Computed values

LAK on r2SCAN geometries gives an O atom (bonded to 1 In, 1 Ga and 1 Zn; 2.93 Å from the defect) at an O vacancy (charge 0; the missing O was bonded to 2 Ga and 1 Zn; nearest metals Ga at 1.6 Å, Ga at 1.6 Å, Zn at 2.0 Å, Zn at 3.8 Å and In at 3.8 Å) in amorphous InGaZnO4 (remark: such values missed their lab check; a learned potential made the glass) an electric quadrupole coupling constant C_Q of the O-17 nucleus of 5.28 MHz. GGA-PBEsol gives CsCl-type TiRe (remark: not checked against measurements) a Drude plasma frequency squared, (ħω_p,D)² of 62.8 eV². r2SCAN+rVV10 predicts that Ce-doped t-HfO2 (P42/nmc) at 12.5% of cation sites, with dopants filling successive neighbouring cation planes perpendicular to the polar-phase c axis (Hf28Ce4O64 supercell, cell shape and volume relaxed to zero stress) (remark: this method missed its lab check; the tetragonal cell is distorted, and is tetragonal only on average) has a ΔE vs. Pca2_1 of 36.1 meV per formula unit. transition-state theory on ωB97M-V//r2SCAN+rVV10 predicts that the reaction Si-H* + Hf(NMe2)4 → Si-NMe2* + HfH(NMe2)3 (Hf(NMe2)4 = tetrakis(dimethylamido)hafnium) on 4H-SiC(0001), with one H on each top Si atom (0.98 nm² cell, gas at 10 Pa) (remark: r2SCAN+rVV10 missed its lab check on sticking probabilities; on the hexagonally stacked one of this polytype's two terraces; with estimated vibrations) has a log10 k_fwd (k_fwd in s⁻¹, adsorbed reactant) at 250 °C of -9.1. r2SCAN+rVV10 gives an isolated ZnO(110) slab of 3 cation planes built from the B1 (Fm-3m) phase (before adsorption) (remark: not checked against measurements; unsure, as the film's gap is nearly or fully closed in r2SCAN+rVV10; it may have no barrier to the lower form; only metastable) an E_surf (mean of both faces) of 2.18 J m-2, an E − E_bulk(wurtzite, P63mc) of 1310.1 meV per cation, a ΔE above the lowest-energy configuration found for the same film of 43 meV per cation and an absolute vacuum-level difference between the two surfaces of 0.00 eV. PBEsol on HSE06 geometries gives interstitial N in β-Si3N4 (space group P63/m) (charge 0, spin 1/2, about Cs symmetry, nucleus: N with 3 Si at 1.71 to 1.74 Å, 2.73 Å from the atom with the most spin, mean of 2 alike) an isotropic part of the nitrogen-14 hyperfine tensor of 5.86 MHz, a ¹⁴N dipolar HFCC A_dip (A∥ = A_iso + 2A_dip) of 0.83 MHz, a ¹⁴N quadrupole coupling constant e²qQ/h of -2.01 MHz and a Voronoi spin population of the atom of 0.015 electrons. RPBE ΔSCF on r2SCAN+rVV10 geometries predicts that a surface Al atom (bonded to 6 Ru and 3 Al, and to F of the adsorbate; level with the adsorbate-free surface's top heavy atom; one of 3 alike) beside reacted SF4 (split into FS (on Ru), F (on Al) and 2 × F (on Al and Ru)) on clean RuAl(110) slab (coverage 1.00 × 10¹⁴ cm⁻²) (remark: its lab check passed, but had no case like this; other products may be lower) has an Al 2p3/2 core-level shift with respect to the substrate line of 0.94 eV. harmonic transition-state theory on optB88-vdW//rev-vdW-DF2 gives the ring-opening step cyclo[CCHCHCHCH]* → CHCHCHCHC* on Al/Ir-terminated IrAl(110) (remark: the same calculation in rev-vdW-DF2 missed its lab check on barriers) a log10(k1/s⁻¹), forward step, T = 200 °C of 3.8, a log10(k1/s⁻¹), forward step, T = 300 °C of 5.4, a log10(k1/s⁻¹), forward step, T = 400 °C of 6.5 and a log10 of the reverse rate coefficient in s⁻¹ at 300 °C of 8.3. HSE06 ΔSCF on r2SCAN+rVV10 geometries gives a C atom (in C7H12NOZr; bonded to 3 H and N; one of 2 alike) of the adsorbed product of the step O-Zr(C5H5)(NMe2)2* + H2O → O-Zr(C5H5)(NMe2)(OH)* + HNMe2 (earlier: ZrCp(NMe2)3 binds at O-H and loses NMe2 as HNMe2) on α-cristobalite SiO2(101) with 4.9 single silanols per nm² (coverage 0.61 per nm²) (remark: its lab check passed, but had no case like this; the product may have lower forms) a C 1s BE (vs. E_vac of the adsorbate-free surface, one-point calibration to experiment) of 291.09 eV. HSE06 on r2SCAN+rVV10 geometries predicts that an unsupported (011) nanosheet comprising 5 cationic layers of orthorhombic Pca21-Hf0.5Zr0.5O2 (polar axis: c, ordering: alternate Hf and Zr planes, adsorbates: none) (remark: this method missed its lab check; it may have no barrier to the lower form; only metastable; the k-mesh can miss a band edge) has a bulk-referenced IP on the positive side of the polarization of 6.25 eV and an IE from the bulk valence band edge (P⁻ face) of 7.79 eV. LC-ωPBE-D3(BJ)/SMD//B3LYP-D4 gives Si-N bond scission by aqueous HF in Si(NH2)3-N(SiH3)2 (a model cluster for Si3N4) (explicit solvation by 3 further H2O, 1 mol dm⁻³ etchant, by an associative mechanism) (remark: this method missed its lab check; the change with temperature is unreliable; probably overstates the barrier, as another protonated group would leave first; ωB97M-V's Si-N barriers are far below those from measured etch rates) a log10(k_Eyring/s⁻¹) per bond at 80 °C with 1 mol/L etchant of 1.5. rev-vdW-DF2 predicts that surface-bound TiF3 on silicon-terminated C54-TiSi2(111) has a shortest bond from adsorbate Ti to surface Ti of 2.88 Å, a closest Ti(ads)–Si(surf) contact of 3.00 Å and an intra-adsorbate Ti–F bond length of 1.78 Å.